4H-SiC(0001) surface with each topmost Si atom capped by one H atom, F atom (in CHF2; bonded to C; one of 2 alike) of reacted CF2 (turned into CHF2 (with H from the slab, on Si)), adsorbate coverage of 1.02 per nm²; r2SCAN ΔSCF on r2SCAN+rVV10 geometries (remark: other products may be lower); core-level F 1s binding energy (from the vacuum level of the adsorbate-free surface, calibrated to one measured line): 691.58 eV
α-cristobalite SiO2(101) with 4.9 single silanols per nm², C atom (in C8H19HfN2; bonded to 2 H, N and C; one of 3 alike) of the adsorbed product of the step O-Hf(NEt2)3* → O-Hf(NEt2)(NEtCHMe)* + HNEt2 (earlier: Hf(NEt2)4 binds at O-H and loses NEt2 as HNEt2), coverage 0.61 per nm²; r2SCAN+rVV10 (remark: the product may have lower forms); shortest bond length C-H: 1.09 Å; longest bond length C-H: 1.10 Å; bond length C-N: 1.48 Å; bond length C-C: 1.52 Å; height above the adsorbate-free surface's top heavy atom: 3.0 Å
amorphous In-Ga-Zn oxide (In:Ga:Zn = 1:3:2), Ga atom (bonded to 4 O; 3.95 Å from the defect) at an O vacancy (charge 0; the missing O was bonded to 2 In and 1 Ga; nearest metals Ga at 1.6 Å, In at 1.7 Å, In at 2.2 Å, Zn at 2.7 Å and Ga at 2.7 Å); r2SCAN (remark: not checked against measurements; a learned potential made the glass; with the core hole its sign may differ); initial-state Ga 1s binding-energy shift (relative to its element's mean in the defect-free film): 0.02 eV; initial-state Ga 1s binding-energy shift (relative to the same atom without the defect): -0.09 eV
O1-CoO2 (space group P-3m1); RPBE//rev-vdW-DF2 (remark: has imaginary modes; open d shells are described poorly without a U; only collinear orders in a small cell were searched); net magnetic moment per formula unit: 0.90 μB; largest atomic moment: 0.67 μB
gas-phase reaction BMe2F → BMeF + Me; r2SCAN-D4//PBE0-D3(BJ) (remark: not checked against measurements); bond dissociation enthalpy at 298 K: 411.7 kJ/mol
diamond cubic Si (space group Fd-3m), S on Si's site next to interstitial O, charge +1, C1 symmetry, atom: the defect's S, with 3 Si and 1 O as neighbours; r2SCAN; single-atom (Einstein) wavenumber (stiffest axis, with all other atoms held): 333 cm-1; single-atom (Einstein) wavenumber (middle axis, with all other atoms held): 263 cm-1; single-atom (Einstein) wavenumber (softest axis, with all other atoms held): 179 cm-1
carbon (space group Fd-3m, No. 227), B at a substitutional site paired with O at a substitutional site, charge +1, atom: C with 3 C at 1.51 to 1.52 Å and 1 O at 1.63 Å, 1.6 Å from the defect; r2SCAN ΔSCF (remark: such values missed their lab check; less sure, as charge may have moved towards the hole); core-level C 1s binding-energy shift (relative to the perfect crystal): 2.72 eV; final-state (screening) part of the C 1s shift (relative to the perfect crystal): -0.31 eV
Σ3 (111)[1-10] symmetric tilt grain boundary in fluorite NiSi2; r2SCAN; radius of the largest interstitial hole, to the nearest nucleus: 2.51 Å
a free-standing (0001) film of 2 cation layers cut from wurtzite (P63mc) ZnO, 2×2 cell, with 2 × (F⁻ added on the positive face and H⁺ added on the negative face) per 36 Å² cell; one-shot HSE06 on r2SCAN+rVV10 orbitals and geometries (remark: not checked against measurements; sensitive to the arrangement of H; the k-mesh can miss a band edge); ionisation energy (polarization's positive face): 7.81 eV; ionisation energy (polarization's negative face): 6.16 eV; electron affinity (polarization's positive face): 4.43 eV; electron affinity (polarization's negative face): 2.79 eV; calculated band gap (counting any surface states): 3.38 eV
interstitial sulfur within the layer of free-standing single-layer 2H-MoS2; HSE06 (remark: the same atoms are lower as another defect; such sites, shapes and spins missed their lab check); net spin moment (charge +2): 0.0 μB; net spin moment (charge +1): 1 μB; net spin moment (charge 0): 0.0 μB; net spin moment (charge -2): 2 μB
freestanding (101)-oriented Hf0.5Zr0.5O2 thin film 10 cation layers thick, cut from the ferroelectric orthorhombic Pca2_1 phase, polar c axis, layer-by-layer Hf/Zr ordering, no adsorbates; r2SCAN+rVV10 (remark: not checked against measurements; includes the effect of the field from its faces' net charge); excess stress per face along the cell's 5.04 Å edge (positive if tensile): -3.67 N/m; excess stress per face perpendicular to the cell's 5.04 Å edge (positive if tensile): 1.42 N/m; magnitude of the shear excess stress per face along the cell's 5.04 Å edge: 0.24 N/m
the reactant complex of the gas-phase ligand exchange WO2Cl2 + Al(CH3)3 → WO2(CH3)Cl + Al(CH3)2Cl, singlet; ωB97X-D3(BJ); Al-Cl distance (bond that the reaction forms): 3.92 Å; Al-Cl Mayer bond order (bond that the reaction forms): 0.00
hydroxylated monoclinic ZrO2(-111), with 4.5 bridging OH per nm², reaction O-H* + Ru(tmm)(CO)3 → O-Ru(CO)3(tmm·H)* (Ru(tmm)(CO)3 = tricarbonyl(trimethylenemethane)ruthenium), 1.33 nm² cell, gas at 10 Pa; transition-state theory on rev-vdW-DF2//r2SCAN+rVV10 (remark: this method missed its lab check on sticking probabilities; a lower path may exist; with estimated vibrations); Arrhenius activation energy of the reaction from the adsorbed state (250 °C): 0.93 eV; log10 of the rate constant of the reaction from the adsorbed state in s⁻¹ (250 °C): 4.1; log10 of the reverse rate constant in s⁻¹ (250 °C): 5.6; log10 of the forward rate per site in s⁻¹, ignoring the reverse reaction (250 °C): -4.6
first transition state in the aqueous cleavage of the Si-H bond of Si(GeH3)(SiH3)2-H (a cluster model of SiGe) by F⁻, 3 further explicit waters, etchant at 1 mol/L, associative path; at this point: Si-F forms; ωB97M-V/SMD//B3LYP-D4; Si-H Wiberg bond order (bond to the leaving group): 0.93; intrinsic atomic orbital charge on the central Si: 0.26 e; intrinsic atomic orbital charge on the leaving H: -0.12 e; Si-F Wiberg bond order (forming bond): 0.16
gallium mononitride, substitutional Cd on the Ga site, using elemental reference phases for the atomic chemical potentials; r2SCAN with HSE06 band edges (remark: not checked against measurements); formation energy with Fermi level in mid gap: 3.30 eV; most stable charge with Fermi level in mid gap: -1 e
substitutional O on the Bi site in freestanding BiOCl monolayer; r2SCAN+rVV10 (remark: such values missed their lab check); transition level above valence band (0/-1): 0.46 eV; transition level below conduction band (0/-1): 2.74 eV; transition level relative to the vacuum level (0/-1): -7.25 eV; transition level above valence band (-1/-2): 1.78 eV; transition level below conduction band (-1/-2): 1.42 eV; transition level relative to the vacuum level (-1/-2): -5.93 eV
germanium, Pt at a substitutional site, N↑ − N↓ equivalent to 0 μB at q = 0 and 1 μB at q = -1; r2SCAN (remark: the spin is unsure; such energies were too low in their lab check); vertical photoionization energy (electron release from charge -1): 0.13 eV; vertical emission energy if radiative (hole capture at charge -1): 0.32 eV; vertical photoionization energy (hole release from charge 0): 0.41 eV
low-density amorphous InGaZnO4 (4.75 g/cm³), O atom (bonded to 2 In and 2 Zn at 1.99 to 2.24 Å), pristine, quenched model 7; LAK on r2SCAN geometries (remark: such values missed their lab check; a learned potential made the glass; the sign means little, as η is near 1); quadrupole coupling C_Q of ¹⁷O: 1.28 MHz
perovskite-type SrTiO3 in which hafnium replaces 1 of the titanium atoms in 4 formula units, (111) epilayer with 0% biaxial strain, sp. gr. P1; DD-PBE0 on r2SCAN+rVV10 geometries (remark: not checked against measurements; for one orientation of the dopants); calculated band gap: 3.80 eV
a-Ta2O5 (4.7 OH/nm²), reaction O-H* + HfCp(OMe)3 → O-Hf(C5H5)(OMe)2* + MeOH (HfCp(OMe)3 = (cyclopentadienyl)trimethoxohafnium), lateral cell area: 1.27 nm²; HSE06-D3(BJ)//r2SCAN+rVV10 (remark: not checked against measurements; one patch of a glass that a learned potential made; the slab has a lower form); reaction energy (from the separated reactants to the adsorbed products): -2.11 eV; reaction energy (from the separated reactants to the separated products): -1.07 eV; desorption energy of the gaseous product: 1.04 eV
Ga-substituted polar orthorhombic ZrO2 with Ga on 6.25% of cation sites and 1.56% of the O sites vacant to compensate it, (111) film, in-plane biaxial strain +1%, a single quasi-random Zr30Ga2O63 configuration; HSE06 on r2SCAN+rVV10 geometries (remark: not checked against measurements); calculated band gap (counting any defect levels): 5.10 eV
bare α-Al2O3(0001), surface O atom (bonded to 5 Al; 2.1 Å below the adsorbate-free surface's top heavy atom; one of 3 alike) beside the adsorbed product of the step SiMe3Cl → SiMe3* + Cl*, coverage 0.73 per nm²; HSE06 ΔSCF on r2SCAN+rVV10 geometries (remark: its lab check passed, but had no case like this; the product may have lower forms); core-level O 1s binding energy (from the vacuum level of the adsorbate-free surface, calibrated to one measured line): 535.75 eV; core-level O 1s binding-energy shift (relative to the substrate's own line): 0.52 eV
gas-phase reaction TaF5 + H2S → TaF4(SH) + HF; transition-state theory on r2SCAN-D4//PBE0-D3(BJ) (remark: not checked against measurements; the saddle lies below the separated products; the barrier from the reactants' complex may be much higher); log10 of the rate per molecule in s⁻¹ under 100 Pa of the co-reactant (200 °C): -0.5; log10 of the rate per molecule in s⁻¹ under 100 Pa of the co-reactant (300 °C): 0.2; log10 of the rate per molecule in s⁻¹ under 100 Pa of the co-reactant (400 °C): 0.6
a-Ga2O3, one He atom, energetically preferred site in one glass model, centered 2.51 Å from the nearest atom of the unperturbed network, closest approach He–O at 2.54 Å; PBE0-D3(BJ) on r2SCAN+rVV10 geometries (remark: not checked against measurements; a learned potential made the glass); solution energy (from the free gas, negative if bound): 0.09 eV
the reaction SiH3CH3* → SiH2CH3* + H* on Ru(0001); harmonic transition-state theory on rev-vdW-DF2 (remark: this method missed its lab check on barriers; a bond is so stretched that an adsorbate may be little more than its pieces; it probably has a faster way to split; no saddle was found on the path; a reactant or product has no intact minimum); log10 of the backward rate constant in s⁻¹ (300 °C, per site at unit coverages): 4.5
bare W(110) surface, reaction Hf(OtBu)4 → Hf(OtBu)3* + OtBu* (Hf(OtBu)4 = tetrakis(tert-butoxo)hafnium) at a full inhibitor layer of bis(dimethylamino)dimethylsilane (bound by SiMe2(NMe2)2 → SiC4H12N* + C2H6N*; 1.3 per nm²), lateral cell area: 1.48 nm²; optB88-vdW//r2SCAN+rVV10 (remark: not checked against measurements; from a constrained structure, not a true saddle; the inhibitors move aside, over an unknown barrier); transition-state energy (relative to the separated reactants): 2.20 eV; activation barrier (from the adsorbed state): 3.37 eV; shift of the transition-state energy by the inhibitor (inhibited less uninhibited surface, each at its best site): 4.63 eV
loss of a C atom from CCCC* to the Mo(110) surface, leaving CCC* + C*; rev-vdW-DF2; C-C distance in the transition state (breaking bond): 1.93 Å; magnitude of the transition state's imaginary frequency (rigid slab): 426 cm-1; net Bader charge on the adsorbate in the transition state: -2.66 e; zero-point correction to the forward barrier: -0.06 eV
interstitial O in amorphous In-Zn-O with an In/Zn atomic ratio of 5/1, at a site where it relaxes in charge state 0 to a peroxide ion, with O–In bonds of 2.19, 2.20 and 2.64 Å on one O and 2.13 and 2.29 Å on the other; HSE06 (relaxed in HSE06) (remark: a learned potential made the glass; not checked against measurements, and a related check on crystals missed; one site in one model; includes a lasting rearrangement of the glass); effective correlation energy U: -0.64 eV
bare C54-TiSi2(001), Si atom (bonded to 3 C and Cl) of intact adsorbed SiMe3Cl, coverage 0.64 per nm²; PBEsol ΔSCF on r2SCAN+rVV10 geometries (remark: not checked against measurements; the thin slab distorts; the surface is metastable, as it has a lower form; at best metastable, as a reacted form is lower); core-level Si 2p3/2 binding-energy shift (relative to Si bonded to 3 C and Cl in gaseous SiMe3Cl, after adding the adsorbate-free surface's work function): -1.08 eV
the gas-phase ion-pair formation e⁻ + Cr(CO)3 → Cr(CO)2⁻ + CO⁺ + e⁻; B2GP-PLYP-D3(BJ)//ωB97X-D3(BJ) (remark: not checked against measurements; a ground state's spin is unsure); thermochemical threshold energy at 0 K: 14.65 eV
Ga-N bond oxidation in an aqueous medium with H2O2 as the oxidizing agent (GaN represented by a GaCl2(H2O)-NH2 cluster), reactants plus 3 explicit H2O, etchant conc. 1 M, multistep oxidative route; r2SCAN-D4/SMD//B3LYP-D4 (remark: this method missed its lab check; the metal has fewer neighbors than in many solids, so may react far more easily than its film; the metal may hold too few waters; ωB97M-V's barriers on metals are below measured ones); Gibbs energy barrier at 25 °C (largest rise from the reactants or any minimum reached first): 117.4 kJ/mol; log10 of the Eyring rate per bond in s⁻¹ (25 °C, 1 mol/L of etchant): -7.8
aqueous cleavage of the Si-O bond of Si(CH3)(OH)2-OSiH3 (a cluster model of a low-k organosilicate) by HF with acetic acid, 3 extra explicit H2O, [preassociated etchant] = 1 M, associative mechanism; ωB97M-V/SMD//B3LYP-D4 (remark: this method missed its lab check); electronic energy of the reactant complex relative to the separated reactants: -39.4 kJ/mol; electronic energy of the first transition state relative to the separated reactants (Si-F forms): -10.4 kJ/mol; electronic energy of the first intermediate relative to the separated reactants (adduct): -21.9 kJ/mol; electronic energy of the second transition state relative to the separated reactants (H transfer): -18.4 kJ/mol; electronic energy of the second intermediate relative to the separated reactants (adduct): -47.1 kJ/mol; electronic energy of the third transition state relative to the separated reactants (Si-O breaks and 2 H transfers): 0.6 kJ/mol